CdZnSbAs [P2_1/c], (100) surface / r²SCAN / surface energy 0.43 J/m2
Ga2Te5 [Cmc2_1] / AMSET without the carriers' screening of phonons (r²SCAN's bands fitted to HSE06's, with spin-orbit coupling) / Seebeck coefficient with 10¹⁹ holes per cm³ at 600 K by AMSET 456 μV/K / rate at which polar phonons scatter holes in the pure crystal at 600 K 170.7 per ps / share of polar phonons in the pure crystal's scattering of holes at 600 K 85 % / conductivity with 10¹⁹ holes per cm³ at 600 K by AMSET 17 S/cm
Ba2YAsO6 [Fm-3m], temperature: 300 / Boltzmann equation in PET-MAD, on a structure that the potential relaxed and DFT didn't / mean lattice thermal conductivity at 300 K by the Boltzmann equation in a learned potential 10.51 W/(m K) / lattice thermal conductivity in its best direction at 300 K by the Boltzmann equation in a learned potential 10.51 W/(m K) / lattice thermal conductivity in its worst direction at 300 K by the Boltzmann equation in a learned potential 10.51 W/(m K) / ratio of the best direction's lattice thermal conductivity to the worst's at 300 K by the Boltzmann equation in a learned potential 1.00 / mean lattice thermal conductivity with one isotope of each element at 300 K by the Boltzmann equation in a learned potential 10.59 W/(m K) / mean width of the phonons, as a share of their frequency, at 300 K by the Boltzmann equation in a learned potential 1.15 %
HoPt7Ge2 [I4/mmm] / anisotropic Eliashberg theory in r²SCAN / superconducting temperature by anisotropic Eliashberg theory in r2SCAN 0.0 K
W7MoTe16 [P-6m2], temperature: 900, bands: hse06, carriers: electrons, doping: 19 / phonons at Γ and the response to a field (r²SCAN+rVV10) / static permittivity, as AMSET was given it 15.3 / polar phonon's effective energy 27 meV
Cs5SnBi2P [P2_1/c] / r²SCAN+rVV10 / density 5.17 g/cm³ / energy above competing phases 19 meV/atom / cohesive energy 2.31 eV/atom
CsInO2 [Pbca] / HSE / calculated band gap 3.50 eV
Ti4VB2S2 [Cmce] / GGA-PBEsol / shear modulus 99 GPa / Young's modulus 251 GPa